Simulation summary

## ScTiBiAlO6 in R3
SevenNet-0 (machine-learned potential) results
remark: doubtful: the cell and its end members may not have kept one structure
excess enthalpy over a mechanical mixture of R3 Sc2BiAlO6 and R3 Ti2BiAlO6: 10.51 meV/atom